First-principles data

[HSE06 on r²SCAN geometries] InGaZnO4 in the amorphous state, Zn atom (bonded to 4 O at 1.88 to 2.02 Å), non-defective cell, melt-quench realization 3 (remark: such values missed their lab check; a learned potential made the glass): ⁶⁷Zn NMR quadrupolar coupling parameter C_Q = 18.5 MHz